Formula, Space group, Theory, Result
theta-CuGa2, P4/mmm, r²SCAN, volumetric mass density 7.40 g/cm³; energy above the convex hull of competing phases 20 meV/atom; cohesive energy 3.27 eV per atom; D(EF) 0.23 per eV per atom
Ga2GeI2, P3m1, r2SCAN+rVV10, volumetric mass density 4.98 g/cm³; cohesive energy 2.75 eV per atom; D(EF) 0.079 per eV per atom
orthorhombic ScCoSi, "Pnma, no. 62", r²SCAN, volumetric mass density 5.04 g/cm³; energy above the convex hull of competing phases -58 meV/atom; cohesive energy 5.26 eV per atom; D(EF) 0.33 per eV per atom
orthorhombic Li10AuN3, "Pmmm, no. 47", r2SCAN+rVV10, volumetric mass density 2.98 g/cm³; energy above the convex hull of competing phases 40 meV/atom; cohesive energy 2.88 eV per atom